{"compound": "BaPbRu2O6", "space_group": "I-42m", "method": "PBE", "formation energy from the elements [eV/atom]": -1.36}
{"compound": "Ga₄Se₃S", "space_group": "P3m1", "method": "PET-OMat-S+D3(BJ) (machine-learned potential)", "formation energy from the elements [eV/atom]": -0.59}
{"compound": "Co₂AgPd₂Si₅", "space_group": "P4mm", "method": "PBEsol", "formation energy from the elements [eV/atom]": -0.27}
{"compound": "In₃AlSbAs₃", "space_group": "P3m1", "method": "PBEsol", "formation energy from the elements [eV/atom]": -0.16}
{"compound": "Ba₂SbTaO₆", "space_group": "Fm3̄m", "method": "MACE-MPA-0 (machine-learned potential)", "formation energy from the elements [eV/atom]": -2.66}
{"compound": "ZnSe", "space_group": "P63/mmc", "method": "PET-OMat-S+D3(BJ) (machine-learned potential)", "formation energy from the elements [eV/atom]": -0.40, "expt.": "ZnSe (F-43m): formation enthalpy = -163 kJ/mol (298 K)"}
{"compound": "Pt5InPb", "space_group": "P4/mmm", "method": "PET-MAD-S 1.6 (machine-learned potential)", "formation energy from the elements [eV/atom]": -0.27}
{"compound": "InAl3O6", "space_group": "R3", "method": "LAK", "remark": "doubtful: it includes the strain energy of another functional's geometry", "formation energy from the elements [eV/atom]": -2.93}
{"compound": "SbNbH8", "space_group": "C2/m", "method": "PBE", "remark": "doubtful: it includes the strain energy of another functional's geometry", "formation energy from the elements [eV/atom]": 0.51}
{"compound": "BeHgZn2Te4", "space_group": "Pm", "method": "MACE-MPA-0 (machine-learned potential)", "formation energy from the elements [eV/atom]": -0.35}
{"compound": "Pb2ZrTiO6", "space_group": "P4/mmm", "method": "rSCAN", "remark": "doubtful: it includes the strain energy of another functional's geometry", "formation energy from the elements [eV/atom]": -2.63}
{"compound": "Nb₃Mo₃Al₂", "space_group": "Pmm2", "method": "r2SCAN", "formation energy from the elements [eV/atom]": -0.25}
{"compound": "Cs₂RbLaCl₆", "space_group": "Fm3̄m", "method": "PET-OMAD-S (machine-learned potential)", "formation energy from the elements [eV/atom]": -1.99}
{"compound": "CoNiSi₄", "space_group": "C2/m", "method": "PET-OMat-S (machine-learned potential)", "formation energy from the elements [eV/atom]": -0.43}
{"compound": "TiTaRuAl", "space_group": "P4mm", "method": "PBEsol", "formation energy from the elements [eV/atom]": -0.32}
{"compound": "RbLaSn₂O₆", "space_group": "P4/mmm", "method": "SevenNet-l3i5 (machine-learned potential)", "formation energy from the elements [eV/atom]": -2.09}